Simulation summary

PET-OMat-S (machine-learned potential) gives AlScInN$_{3}$ (C2/m, monoclinic) (C2 site ordering, fraction of unlike pairs = 57%) a mean atomic volume of 11.0 Å^3/atom. r2SCAN meta-GGA predicts that Hf2W2AlC3 (P-3m1) (+1.5% biaxial strain in the (0001) plane) has a density of states within about 0.4 eV of the Fermi energy of 0.303 states/eV per atom, a strain-induced change in total energy of 8.579 meV atom⁻¹ and an average in-plane stress (tensile positive) of 6.640 GPa. DFT (PBE) predicts that PbCdSeTe (R3m) (-1% biaxial strain in the (0001) plane) has a strain component in the direction normal to (0001) of 1.079 %. DFT (PBE) predicts that ZrTi3O8 (C222) (-1.6% uniaxial strain along [001]) has a lattice constant a of 5.485 Å, a unit-cell parameter b of 10.07 Å, a c of 5.368 Å, a ρ of 4.061 g/cm³, an average nearest-neighbor distance of 1.951 Å and a minimum distance from Ti to its nearest neighbors of 1.923 Å.